First-principles data

r2SCAN predicts that MgSnBi2 (I-42d) has a shear modulus of 13.9 GPa and a Young's modulus of 36.8 GPa.
r2SCAN predicts that a Co2 Mn1 Sc1 Si2(10-1) slab (P2<sub>1</sub>/m) has a surface energy of 1.72 J/m².
r2SCAN predicts that Ga4 Nb1 O8 (C2/m) has a net magnetic moment of 0.00 μB per atom.
r2SCAN+rVV10 gives CuAlTe2 (Pmc21) a net magnetic moment of 0.00 μB per atom.
r2SCAN+rVV10 predicts that Bi1 Se2 Si1 (R-3m) has a shear modulus of 14 GPa and a Young's modulus of 39 GPa.
r2SCAN predicts that a germanium monophosphide(110) slab (P4<sub>2</sub>/m) has a surface energy of 0.36 J/m².
r2SCAN+rVV10 gives Cs1 O8 Sm1 W2 (C2/c) a formation energy of -2.80 eV per atom.
r2SCAN+rVV10 predicts that In6 Te5 (R-3m) has a shear modulus of 13 GPa and a Young's modulus of 34 GPa.
r2SCAN predicts that Li1 Po4 Te3 (P3<sub>1</sub>21) (wavelength: 633, thickness: 10) has a contrast of the reflectance between polarisations at 633 nm of 0 points.
r2SCAN+U gives SrMn(CO3)2 (P63/m) a volume of 12.2 Å³ per atom.
HSE06 predicts that BaWNF5 (Pna21) has a calculated least direct gap of 5.25 eV and a density of 5.96 g/cm³.
HSE06 predicts that ZnBeSiO4 (R-3) has a calculated band gap of 5.00 eV.